Calculated properties

r²SCAN run on IrAgCuAl5 in No. 156 finished: density of states N(E) averaged over approximately EF ± 0.2 eV = 0.299 states/eV per atom
PBEsol+SOC run on Fe3N2 in No. 139 finished: density of states N(E) averaged over approximately EF ± 0.2 eV = 0.835 states/eV per atom, maximum local spin moment = 2.126 μ_B, maximum magnitude of the site-projected orbital moment = 0.071 μ_B
DFT-LDA run on HfMnCoPt in No. 47, in the VMnCoPt lattice finished: density of states N(E) averaged over approximately EF ± 0.2 eV = 0.843 states/eV per atom, average vF = 3.932 10⁵ m/s, spin polarization P close to the Fermi level = -16.97 %, maximum local spin moment = 1.484 μ_B, MCA energy (positive for easy-axis anisotropy) = -0.154 meV per atom, uniaxial magnetocrystalline anisotropy constant Ku (positive for easy axis) = -2.097 MJ/m³
r²SCAN run on TiHfCN in No. 123 finished: density of states N(E) averaged over approximately EF ± 0.2 eV = 0.275 states/eV per atom, average vF = 7.152 10⁵ m/s